Simulation summary

We ran DFT (PBEsol) on monoclinic calcium carbide-III and found that its theoretical VBM–CBM gap is 2.05 eV.